SevenNet-l3i5+D3(BJ) (machine-learned potential) predicts that N8 Si3 Zr3 (space group R3, #146) has a B0 of 156 GPa.

optB88-vdW predicts that cubic perovskite BaNbO3 has a D(E) averaged from about 0.4 eV below to about 0.4 eV above EF of 0.249 states/eV per atom.

SevenNet-l3i5 (machine-learned potential) predicts that a (001)-oriented O3 Sn1 Zn1 surface (space group C2/m, #12) (7.5 Å thick layer) has a surface energy per unit area of 0.8 J m⁻².

revPBE gives a (100)-oriented Al2 Ni1 Ta1 surface (space group I-4m2, #119) (5.6 Å thick layer) a workfunction of 4.0 eV.

WC gives a substitutional antimony impurity at the tin site in Mg1 O2 Sn1 (space group P21/m, #11) (1 in every 8 substituted) (remark: doubtful: the moment doesn't fit the electron count, so bands are partly filled on this k-mesh) a net μ_spin per cell of 0.554 μ_B and a maximum spin magnetic moment on a single atom of 0.103 μ_B.

PBE0@PBE predicts that Hf3 S4 Se2 (space group Cm, #8) has a calculated band gap of 2.1 eV.

GFN1-xTB (tight binding) predicts that Sn2GeSi (space group R3m) has an elastic modulus C44 of 20.14 GPa, an isotropic Poisson ratio (VRH) of 0.346 and a theoretical Vickers hardness (Hv, empirical model) of 3.477 GPa.

MACE-MPA-0 (machine-learned potential) gives a neutral arsenic-on-phosphorus antisite (site 4 of 4) in As1 Ga2 In3 P4 (space group Cm, #8) (30-atom host supercell, chemical potentials taken from the elemental phases) a formation energy of -0.1 eV.

DFT (LDA) gives a (100)-oriented C4 Co1 Sc3 surface (space group Immm, #71) (8.4 Å thick layer) a mean nearest-neighbour distance of 1.817 Å, a film thickness (nucleus to nucleus) of 6.676 Å and a minimum nearest-neighbour distance of 1.340 Å.

revTPSS gives a neutral Y interstitial in YB6 (space group Pm-3m) (28-atom cell) a D(E) averaged from about 0.4 eV below to about 0.4 eV above EF of 0.166 states/eV per atom.

DFT (PBEsol) gives the (11-20) surface of YNaOS (space group P3m1) (6.4 Å film) a valence band maximum below the vacuum level of 4.7 eV.

DFT (PBEsol) predicts that Ga1 In1 O3 (space group R3c, #161) has an arithmetic mean of the Voigt and Reuss shear moduli of 75.59 GPa, an E_Hill of 198.4 GPa, an elastic modulus C11 of 325.3 GPa, an elastic modulus C12 of 158.8 GPa, an elastic modulus C13 of 104.5 GPa and an elastic modulus C33 of 236.8 GPa.